First-principles data

According to DFT (PBEsol), tetragonal platinum(II) oxide has a thermal pressure coefficient at room temperature (PBEsol) of 3.13 MPa/K and a magnitude of the average linear CTE at room temperature from PBEsol of 5.2 ppm/K.

At the DFT (PBEsol) level, rhombohedral niobium diboride (space group R-3m) shows a thermal pressure coefficient at room temperature (PBEsol) of 3.66 MPa/K.